compound, theory, Δ_rE [kJ/mol]
oxidative addition of the H3Si–F bond to SiF2, "CCSD(T) (PySCF, basis: cc-pV(T+d)Z)", -155.74
SiH(NH2) + H3C–SiH3 insertion reaction, MP2 (Psi4), -153.08